{"formula": "Cu", "sg": "Fm-3m", "case": "Ni-F pair (Ni on Cu's site and F on Cu's site), 108-site supercell, 2.07 Å apart, on lattice sites 2.53 Å apart, sharing 4 host neighbours", "xc": "RPBE on rescaled r2SCAN geometries", "remark": "the same calculation in r2SCAN missed its lab check on indium's pairs in Cu and Ag", "binding energy (positive for attraction) [eV]": -0.120}